Calculated properties

| Crystal | Symmetry | Functional | Remark | Energy of mixing ΔE_mix (reference states: NaO and NaS, both in space group P-62m) [meV/atom] |
|---|---|---|---|---|
| Na6S5O | P31m | PBE+D3(BJ) | doubtful: it includes the strain energy of another functional's geometry | -8.714 |